crystal, system, functional, result
4H-carborundum, "P substituting for Si adjacent to Mg substituting for Si, 4H polytype, charge +1, spin 1, on the quasi-cubic site of Si and the quasi-cubic site of Si, about C1 symmetry, nucleus: C with 3 Si at 1.85 to 1.87 Å and 1 Mg at 2.15 Å, with the most spin", DD-PBE0 on HSE06 geometries, isotropic ¹³C hyperfine coupling a 17.9 MHz; axial ¹³C hyperfine coupling b (A∥ = a + 2b) 22.8 MHz; net spin on the atom (in its Voronoi cell) 0.482 electrons
cubic diamond (carbon), "substitutional Mg adjacent to substitutional Be, charge 0, spin 1, about C3v symmetry, nucleus: C with 4 C at 1.53 to 1.54 Å, 2.39 Å from the atom with the most spin, mean of 6 alike", HSE06, isotropic ¹³C hyperfine coupling a 11.8 MHz; axial ¹³C hyperfine coupling b (A∥ = a + 2b) 2.34 MHz; net spin on the atom (in its Voronoi cell) 0.033 electrons; net s spin on the atom (in its PAW sphere) 0.004 electrons; net p spin on the atom (in its PAW sphere) 0.022 electrons